- the reaction Ir(MeCp)(cod)* → Ir(cyclo[C(CH2)CHCHCHCH])(cod)* + H* on Ir(111) precovered with 1.2 (MeCp) per nm², 1.61 nm² cell, cod: 1,5-cyclooctadiene: harmonic transition-state theory on optB88-vdW//rev-vdW-DF2 (remark: the same calculation in rev-vdW-DF2 missed its lab check on clean surfaces' barriers; any barrier to entering the layer is left out; may be too fast, as any rise to the separated fragments isn't counted) log10(reaction probability per collision from the gas) at 300 °C, site blocking by the layer ignored -1.5
- elementary step MoCl5* → MoCl4* + Cl* on O-covered Mo(110) with 6.2 preadsorbed O atoms per nm², supercell area of 1.12 nm²: harmonic transition-state theory on RPBE//rev-vdW-DF2 (remark: the saddle has no imaginary mode on a rigid slab; the layer rearranges into a higher form than its reference, and a lower one may exist; may be too fast, as any rise to the separated fragments isn't counted) log10(reaction probability per collision from the gas) at 300 °C, site blocking by the layer ignored 0.0
- elementary step C2H4* → CH2CH* + H* on Al3Sc(111) (Al/Sc termination, N precoverage 13.8 nm⁻²), supercell area of 1.16 nm²: harmonic transition-state theory on rev-vdW-DF2 (remark: this method missed its lab check on clean surfaces' barriers; the layer has a lower arrangement that the search missed; the barrier may be too high, as the path starts above the reactants' lowest state; the surface itself rearranges; counts from the reactant's rearranged layer; the top may be too high, as its layer is in a higher form than the reactant's; the layer is metastable) log10(reaction probability per collision from the gas) at 300 °C, site blocking by the layer ignored -7.7
- RuO2* → RuO* + O* on Ru(0001) precovered with 3.9 CO/nm², supercell area of 1.02 nm²: harmonic transition-state theory on RPBE//rev-vdW-DF2 (remark: any barrier to entering the layer is left out) log10(reaction probability per collision from the gas) at 300 °C, site blocking by the layer ignored 0.0
- reaction Ni(acac)2* → Ni(acac)* + acac* on Ni/Si-terminated NiSi(111) precovered with 1.3 acac per nm², 1.54 nm² cell, acac: acetylacetonate: harmonic transition-state theory on RPBE//rev-vdW-DF2 (remark: the saddle has no imaginary mode on a rigid slab; may be too fast, as any rise to the separated fragments isn't counted; DFT didn't follow the whole path) log10(reaction probability per collision from the gas) at 300 °C, site blocking by the layer ignored -17.0
- the reaction SiH4* → SiH3* + H* on Si-terminated C54-TiSi2(111) precovered with 10.3 Cl per nm², 1.36 nm² cell: harmonic transition-state theory on RPBE//rev-vdW-DF2 (remark: the layer has a lower arrangement that the search missed; the surface itself rearranges; counts from the reactant's rearranged layer; the top may be too high, as its layer is in a higher form than the reactant's; may include a further rebuilding of the surface) log10(reaction probability per collision from the gas) at 300 °C, site blocking by the layer ignored -21.1
- reaction Rh(acac)(cod)* → Rh(CH3C(O)CHC(CH2)O)(cod)* + H* on Rh(111) precovered with 1.3 acac per nm², 1.57 nm² cell, acac: acetylacetonate, cod: 1,5-cyclooctadiene: harmonic transition-state theory on optB88-vdW//rev-vdW-DF2 (remark: the same calculation in rev-vdW-DF2 missed its lab check on clean surfaces' barriers; any barrier to entering the layer is left out; may be too fast, as any rise to the separated fragments isn't counted) log10(reaction probability per collision from the gas) at 300 °C, site blocking by the layer ignored 0.0
- the reaction Al(acac)I2* → Al(acac)I* + I* on Al-terminated θ-CuAl2(001), acac: acetylacetonate: harmonic transition-state theory on r2SCAN+rVV10//rev-vdW-DF2 (remark: the same calculation in rev-vdW-DF2 missed its lab check on barriers) log10 of the reactive uptake coefficient per gas-surface collision at T = 300 °C 0.0
- elementary step AlH2(CH3)* → AlH(CH3)* + H* at the Al/Ir-terminated (110) surface of IrAl: harmonic transition-state theory on r2SCAN+rVV10//rev-vdW-DF2 (remark: the same calculation in rev-vdW-DF2 missed its lab check on barriers) log10 of the reactive uptake coefficient per gas-surface collision at T = 300 °C 0.0
- elementary step H2O* → OH* + H* on NiAl(110) (Al/Ni termination, O precoverage 10.7 nm⁻²), supercell area of 0.94 nm²: harmonic transition-state theory on RPBE//rev-vdW-DF2 (remark: the barrier may be too high, as the path starts above the reactants' lowest state; the surface itself rearranges; any barrier to entering the layer is left out) log10(reaction probability per collision from the gas) at 300 °C, site blocking by the layer ignored -6.1
- dissociation of SiBr3N(CH3)2* into SiBr2N(CH3)2* and Br* on Si-terminated hexagonal MoSi2(10-11): harmonic transition-state theory on RPBE//rev-vdW-DF2 (remark: the saddle is mainly another motion than the bond's breaking) log10 of the reactive uptake coefficient per gas-surface collision at T = 300 °C -18.6
- conversion of the adsorbed aluminum complex Al(acac)I2 to AlI2* and acac* on CoAl(110) terminated by a plane of aluminum and cobalt atoms, acac: acetylacetonate: harmonic transition-state theory on r2SCAN+rVV10//rev-vdW-DF2 (remark: the same calculation in rev-vdW-DF2 missed its lab check on barriers; the program warned about an electronic state; the barrier may be far too high, as the path may not begin at the reactant's lowest pose; the slab's lower magnetic state isn't used) log10 of the reactive uptake coefficient per gas-surface collision at T = 300 °C 0.0